formula & space group & functional & result & experiment \\
\hline
magnesium thioaluminate & No. 166 & r2SCAN+rVV10 & effective mass of electrons in the (001) plane 0.36 m₀; electron effective mass along c 1.7 m₀ & - \\
Rb2 S1 Se2 & No. 36 & r2SCAN+rVV10 & electron effective mass along a 0.27 m₀; electron effective mass along c 0.70 m₀; electron effective mass m_e* along the b direction 3.6 m₀ & - \\
Cs4 Pu3 S8 Sc1 & No. 166 & r2SCAN+rVV10 & effective mass of electrons in the (001) plane 6.8 m₀; electron effective mass along c 43 m₀ & - \\
Ac1 S2 Tl1 & No. 166 & r2SCAN+rVV10 & effective mass of electrons in the (001) plane 0.79 m₀; electron effective mass along c 1.4 m₀ & - \\
Ge1 Se6 Si2 & No. 15 & r2SCAN+rVV10 & CB effective mass m_e* at 20° from the a* direction 0.35 m₀; electron effective mass m_e* along the b direction 0.66 m₀; electron mass 20° off the c-axis 1.5 m₀ & - \\
Fe1 Ir1 O6 Tl1 & No. 149 & r2SCAN+U & effective mass of electrons in the (001) plane 1.5 m₀; electron effective mass along c 2.9 m₀ & - \\
Ag1 F12 V2 & No. 2 & r2SCAN+rVV10 & m_e* at 6° from b 18 m₀ & - \\
ordered Mg0.5Zn0.5Te & No. 31 & r2SCAN+rVV10 & electron effective mass along a 0.15 m₀; electron effective mass along c 0.18 m₀; electron effective mass m_e* along the b direction 0.19 m₀ & - \\
Ag1 B6 Ba7 O18 & No. 2 & r²SCAN & electron effective mass m_e* at 3° to [101] 3.5 m₀; electron effective mass m_e* at 14° to [011] 16 m₀; electron effective mass m_e* at 5° to [110] 36 m₀ & - \\
TbErSe2Br2 & Pmm2 & r2SCAN+rVV10 & electron effective mass along a 0.80 m₀; electron effective mass along c 1.0 m₀; electron effective mass m_e* along the b direction 1.3 m₀ & - \\
cadmium monoxide & No. 140 & r²SCAN & effective mass of electrons in the (001) plane 0.18 m₀; electron effective mass along c 0.21 m₀ & CdO (Fm-3m): electron mass 0.3 m_e \\
Ce1 K1 Te3 Zn1 & No. 63 & r2SCAN+rVV10 & electron effective mass along a 8.6 m₀; electron effective mass along c 22 m₀ & - \\